Simulation summary

1. trigonal Mg3SeTe2 (P3m1, no. 156): PBE+D3(BJ) incompressibility 41 GPa
2. cubic TiNbMo2 (Fm-3m, no. 225): r²SCAN incompressibility 200 GPa
3. trigonal HfZr2N3 (P-3m1, no. 164): MACE-MPA-0 (machine-learned potential) incompressibility 258 GPa
4. hexagonal BiPbO2 (P6_3/mmc, no. 194): MACE-MPA-0 (machine-learned potential) incompressibility 70 GPa
5. rock-salt gallium monoarsenide (Fm-3m, no. 225): GFN1-xTB (tight binding) incompressibility 68 GPa; vs experimental value: GaAs (cubic, F-43m): bulk modulus 75 GPa
6. trigonal Ba3ZrTi2O9 (P-3m1, no. 164): PBEsol incompressibility 173 GPa
7. trigonal Y2InN3 (P-3m1, no. 164): LDA incompressibility 183 GPa
8. hexagonal Cs3AgO (P6_3/mmc, no. 194): MACE-MPA-0+D3(BJ) (machine-learned potential) incompressibility 12 GPa